DFT results

compound; space group; case; experimental value; functional; result
LaRh2In2B; P4/mmm; -; -; hybrid DFT (HSE06); electronic DOS in a window of about ±0.2 eV centered on the Fermi energy 0.480 states/eV per atom
Nb4B2SnTe; P-6m2; uniaxially strained by -2.4% along [11-20]; -; hybrid DFT (HSE06); "electronic DOS in a window of about ±0.2 eV centered on the Fermi energy 0.332 states/eV per atom; E(ε) − E(0) 6.612 meV per atom; uniaxial tensile stress (negative in compression) -5.644 GPa"
Ag2ScSn; P4/mmm; -; -; rSCAN; "electronic DOS in a window of about ±0.2 eV centered on the Fermi energy 0.556 states/eV per atom; avg. Fermi velocity v_F 5.517 10⁵ m/s"
face-centered cubic Ag; -; -; plasma energy = 9.17 eV (Drude fit to measured dielectric function); TPSS; "electronic DOS in a window of about ±0.2 eV centered on the Fermi energy 0.267 states/eV per atom; avg. Fermi velocity v_F 14.12 10⁵ m/s; isotropically averaged Drude plasma energy 9.088 eV; mean ρ_0 × λ over crystal directions 8.553 10⁻¹⁶ Ω m²"
anti-NiAs-type NbN; -; -; -; DFT (LDA); "electronic DOS in a window of about ±0.2 eV centered on the Fermi energy 0.200 states/eV per atom; avg. Fermi velocity v_F 4.908 10⁵ m/s"
V2Ag2C; R-3m; -; -; DFT (PBEsol); "electronic DOS in a window of about ±0.2 eV centered on the Fermi energy 0.716 states/eV per atom; Voigt–Reuss–Hill shear modulus 61.17 GPa; Young's modulus E in the Hill approximation 161.9 GPa; elastic stiffness c11 269.4 GPa; elastic stiffness c12 93.77 GPa; elastic stiffness c13 103.1 GPa"
Sc2Ir3Zn; P-3m1; -; -; r²SCAN+SOC; electronic DOS in a window of about ±0.2 eV centered on the Fermi energy 0.300 states/eV per atom
VMoNbS6; Cm; +1% equibiaxial strain in (001); -; MGGAC; electronic DOS in a window of about ±0.2 eV centered on the Fermi energy 0.390 states/eV per atom